Computed values

Compound; Space group; System; Functional; Remark; Result
CdSn4Te5(100) slab; I4/m, No. 87; 14.8 Å film; HSE; doubtful; E_vac − E_CBM 4.10 eV
La6In2Sb(10-10) slab; P-62m, No. 189; 22.6 Å film; v2-sregTM; -; calculated band-gap energy 0.00 eV
A15 Mo3Al; -; substitutional Co impurity at the Mo site, 16.7% Co; r2SCAN+SOC; -; "DOS near EF (about ±0.4 eV) 0.582 states/eV per atom; cell spin magnetic moment 1.534 μB; maximum atom-resolved spin moment 1.446 μB; maximum absolute local orbital moment 0.057 μB"
PbAt2; R-3m, No. 166; two-dimensional crystal, 3 layers; HISS+SOC; -; VBM depth below vacuum 5.49 eV
YScCS; P6_3mc, No. 186; substitutional Si impurity at the C site, 1 in 8; GGA-PBEsol; -; DOS near EF (about ±0.4 eV) 0.171 states/eV per atom
SrAu2ZnSn; I-4m2, No. 119; -; SG4; doubtful: it includes the strain energy of another functional's geometry; formation energy -0.50 eV per atom
MgZrCo2; Fm-3m; -; HSEsol+SOC; -; calculated band-gap energy 0.00 eV
La2Ir3CuP4; P-4m2, No. 115; neutral antisite Cu on the La sublattice, 30-atom cell; GGA-PBEsol; -; DOS near EF (about ±0.4 eV) 0.420 states/eV per atom